Computed values

Calculations on the (010) surface plane of BaAg2SnS4 (barium silver tin sulfide) in I222, No. 23 (3.6 Å film) with HSEsol yield an EA of 3.51 eV.

With r2SCAN, we obtain for the (100) surface plane of Si3GeSn2 in Imm2, No. 44 (8.2 Å film, hydrogen-capped) an ionization energy of 4.55 eV.

With PBEsol, we obtain for a neutral missing P atom (next to 1 Al and 3 In) in CuPt-ordered AlInP2 (28-atom cell) a mean outward displacement of first-shell atoms from the defect site of -0.233 angstrom and a maximum host-atom displacement of 0.450 angstrom.

Calculations on rutile cobaltous fluoride with PBE yield a unit-cell parameter a of 4.736 angstrom and a c-axis lattice parameter of 3.218 angstrom. In the lab, it shows a = 4.695, c = 3.179 Å (rutile).

With HSE06, we obtain for a neutral Se-on-Te antisite (3-fold site) in a sheet of Sc4Se3Te3 (20-atom cell) an EA of 4.50 eV.

With r²SCAN+D3(BJ), we obtain for SnSSe in C2/m an average interlayer spacing of 6.103 angstrom.

With PBE, we obtain for Cd8Te3Se5 in Cm an E_mix (ref. CdTe and CdSe, both P63mc) of 10.03 meV per atom.

Calculations on an isolated sheet of Hf3SSe2Te3 in Cm, No. 8 (2 layers) with rev-vdW-DF2 (remark: doubtful) yield an electron work function of 4.91 eV.

With LDA, we obtain for the (010) surface plane of ZnCd2S2Se in Cm, No. 8 (8.0 Å film) an EA of 4.36 eV.

With PBE, we obtain for Te replacing As (site 4 of 4) in Al4GaAs4Sb in Cm, No. 8 (1 in 12) (remark: doubtful) a total magnetic moment per cell of 0.005 μB and a max. atomic spin moment ms of 0.000 μB.

With PBEsol, we obtain for CuAg3O2 in R-3m an enthalpy of formation of -0.18 eV/atom.

Calculations on ZnGeCSe in R3m with PBE yield an electronic DOS in a window of about ±0.4 eV centered on the Fermi energy of 0.051 states/eV per atom.